DFT results

| Formula | Symmetry | Method | Result |
|---|---|---|---|
| KNaCmNbO₅ | P4/nmm | r2SCAN shifted to the HSE06 gap | onset of direct absorption at 1 per μm 5.06 eV; computed onset above band gap 0.87 eV; onset of direct absorption at 10 per μm 5.45 eV; direct absorption at 589 nm 0.00 per μm; efficiency of an ideal solar cell 0.5 μm thick by direct absorption 0.0 % |
| HfAu₃ intermetallic | Pmmn | r²SCAN | plasma frequency 4.72 eV; rms Fermi velocity 6.25 ×10⁵ m/s; resistivity times mean free path 14.4 ×10⁻¹⁶ Ω m²; lowest plasma frequency 3.70 eV; highest plasma frequency 5.72 eV; resistivity times mean free path along best axis 9.81 ×10⁻¹⁶ Ω m² |
| barium iridium bismuth nitride (Ba₂IrBiN) | P4/mmm | r2SCAN+rVV10 | wavelength (dip in reflectance) 520 nm; reflectance (dip in reflectance) 33 % |
| CuU₂Si₂O₁₀(OH)₂·6H₂O | P1̄ | r2SCAN+U | other spins edge below the valence band top 0.00 eV; other spins edge above the conduction band bottom 0.00 eV |
| RhPt₆Cu₅ intermetallic | Immm | r²SCAN | mean Bader basin volume (Rh) 13.7 Å³; mean Bader basin volume (Pt) 16.7 Å³; mean Bader basin volume (Cu) 10.1 Å³ |
| Mg₄In₅Al intermetallic | P4/m | r²SCAN | unscreened plasma energy of free electrons 8.02 eV; least unscreened plasma energy over polarisations 7.88 eV; lowest plasmon 11.69 eV; plasmonic quality −ε1/ε2 at 633 nm 1.6; sunlight absorbed by an opaque piece 14 %; daylight through a 10 nm film 13 % |
| cesium indium iodide (Cs₂InI₅) | I4mm | r2SCAN+rVV10 | band centre from the valence band top (filled shells, I 5p) -1.23 eV |
| MnNiPtAl intermetallic | F4̄3m | r²SCAN | mean Bader basin volume (Mn) 10.2 Å³; mean Bader basin volume (Ni) 13.9 Å³; mean Bader basin volume (Pt) 23.9 Å³; mean Bader basin volume (Al) 5.8 Å³ |
| Fe₃Ni₄Al intermetallic | I4/mmm | r²SCAN | magnetic moment 1.38 μB/atom |
| palladium bismuth arsenide (PdBiAs) | P2₁3 | r²SCAN | nearest neighbours (Pd–As) 2.55 Å; nearest neighbours (Bi–As) 2.76 Å |
| NaVI4 | P-1 | r2SCAN+U+rVV10 | quadrupole coupling size (V) 8.46 MHz; highest NQR line (V) 1.78 MHz |
| YPd₈ intermetallic | I4/mmm | r²SCAN | bulk modulus 159 GPa |
| Pt₄Zn₇Ga intermetallic | P1̄ | r²SCAN | computed band gap with spin-orbit coupling 0.00 eV |
| Hf₃GeCN | P3̄m1 | r²SCAN | interband ε2 (0.5 eV) 61; interband ε2 (0.75 eV) 52; interband ε2 (1 eV) 40; interband ε2 (1.25 eV) 34; interband ε2 (1.5 eV) 31; interband ε2 (2 eV) 21 |
| manganese iron oxide (Mn₄FeO₈) | C2/m | r2SCAN+U | electron density of states mass 2.2 m_e; effective density of conduction states at 300 K 8.4e+19 per cm³; distance to the next conduction band of its spin 0.25 eV; distance to the conduction bottom of the other spin 0.92 eV; hole mass 1.1 m_e; hole density of states mass 0.89 m_e |
| ZrNb₂Co intermetallic | P2₁/m | r²SCAN | mean Bader basin volume (Zr) 15.6 Å³; mean Bader basin volume (Nb) 18.7 Å³; mean Bader basin volume (Co) 16.8 Å³ |